First-principles data

Compound  Symmetry  System  Method  Result
InSeO₃F(0 0 1) slab  P1̄, triclinic  film thickness 13.1 Å  r2SCAN meta-GGA  electron affinity χ 3.63 eV
Zr5Te4  I4/m  (001) surface, 7.6 Å film  DFT (PBEsol)  DOS within ~0.2 eV of EF 1.008 states/eV per atom